Compound & Space group & Case & Theory & Remark & Result \\
\hline
GeSi8C & Imm2 & neutral Si vacancy (site 2 of 8), 50-atom cell & DFT-HSE06 & - & density of states within about 0.4 eV of the Fermi level 0.014 states/eV per atom \\
cubic Al & Fm-3m, No. 225 & neutral point defect Cᵢ, 27-atom cell, chemical potentials of the pure elements & DFT-r2SCAN & doubtful & formation energy 1.26 eV \\
rhombohedral Al₂Cu₄Ni & R3m, No. 160 & - & DFT-HSE06 & doubtful: it includes the strain energy of another functional's geometry & formation energy -0.08 eV per atom \\
SnGeS2Se2 & P222 & - & r2SCAN+D3(BJ) & - & calculated band gap 1.65 eV \\
PtBiS & P213 & (001) surface, 9.4 Å film & MS-B86bl & doubtful: it includes the strain energy of another functional's geometry & surface energy 0.36 J/m² \\
orthorhombic Nb₃CN₂ & Cmc2₁, No. 36 & neutral point defect N_C, periodic cell with 24 atoms & DFT-PBEsol & - & density of states within about 0.4 eV of the Fermi level 0.321 states/eV per atom \\
MgHg3S3Se & R3m & (11-20) surface, 10.4 Å film & DFT-r2SCAN & - & surface energy 0.30 J/m² \\
AgBGeO4 & I-4 & neutral Ge vacancy, 28-atom cell & mBJ & - & net spin moment of the cell 4 μB; largest spin moment on one atom 0.475 μB \\
trigonal CaCsSbBr₆ & P312, No. 149 & point defect As_Sb, As doping level: 16.7% & HSEsol & - & calculated widest gap near the Fermi level 3.795 eV; calculated gap between filled and empty levels 3.795 eV \\
(110)-oriented tetragonal AlCu₃Co surface & I4mm, No. 107 & film 5.6 angstroms in thickness & DFT (LDA) & - & density of states within about 0.2 eV of the Fermi level 0.837 states/eV per atom; spin polarisation near the Fermi level -48.69 %; largest spin moment on one atom 1.599 μB \\
AuZn & P213 & (001) surface, 7.5 Å film & vdW-DF3-opt1 & doubtful & density of states within about 0.2 eV of the Fermi level 0.276 states/eV per atom \\
orthorhombic Al₃Ga₄P₇ & Imm2, No. 44 & point defect Pb_Ga (site 2 of 2), 1 in every 8 substituted & DFT (LDA) & - & calculated widest gap near the Fermi level 0.735 eV; calculated gap between filled and empty levels 0.000 eV \\
(100)-oriented orthorhombic Zn₂BeSSe₂ surface & Imm2, No. 44 & film 7.6 angstroms in thickness & DFT-HSE06 & - & calculated smallest direct gap 3.428 eV \\
cubic K₂SiH₆ & Fm-3m, No. 225 & neutral point defect Fᵢ, periodic cell with 36 atoms & DFT-HSE06 & - & calculated widest gap near the Fermi level 2.106 eV; calculated gap between filled and empty levels 0.672 eV; net spin moment of the cell 1 μB; largest spin moment on one atom 0.122 μB \\
(010)-oriented monoclinic InCuY₄ surface & P2₁/m, No. 11 & film 3.5 angstroms in thickness & r2SCAN+SOC & doubtful: the gap is so narrow that the bands may be crossed or inverted & calculated band gap 0.03 eV \\
(100)-oriented monoclinic Al₂In₃AsSb₄ surface & C2, No. 5 & film 5.0 angstroms in thickness & DFT-HSE06 & - & surface energy 0.72 J/m² \\
NiTiGe & - & (110) film, ca. 8 Å thick, in the ordered crystal's own setting, outermost Ge sites occupied by Sn & DFT-PBEsol & - & work function 4.61 eV \\
cubic AlRhIrMg & F-43m, No. 216 & neutral point defect Al_Rh, 32-atom cell, chemical potentials of the pure elements & DFT-HSE06 & doubtful: it includes the strain energy of another functional's geometry & formation energy 1.16 eV \\
monoclinic CoCdLi₂N₂ & Cm, No. 8 & - & r2SCAN+rVV10 & doubtful: a missing or small moment may come from starting with too little spin, or none & density of states within about 0.4 eV of the Fermi level 0.440 states/eV per atom \\
monoclinic ZrHg₃Se₂Cl₆ & P2₁/c, No. 14 & point defect Ga_Hg (site 1 of 2), Ga doping level: 16.7% & r2SCAN+D3(BJ) & doubtful: a label or description may not fit the structure that was computed & mean distance from the doped site to its 2 nearest neighbours 2.589 Å \\
tetragonal Cu₈Ni & I4/mmm, No. 139 & - & DFT-r2SCAN & - & calculated band gap 0.00 eV \\
HfFe6Ga6 & Immm & neutral Ga vacancy (site 1 of 3), 26-atom cell & PBEsol+DMFT & - & largest lasting moment of a d shell in the paramagnet 1.568 μB; largest instantaneous moment of a d shell 2.224 μB \\
(110)-oriented tetragonal MoWSi₂ surface & P4mm, No. 99 & film 6.7 angstroms in thickness & DFT-r2SCAN & - & mean distance to the nearest neighbour 2.572 Å; distance between the film's outermost nuclei 4.728 Å; shortest distance between two atoms 2.526 Å \\
MgSnCoF6 & P312 & (11-20) surface, 5.3 Å film & DFT-HSE06 & - & largest spin moment on one atom 2.658 μB \\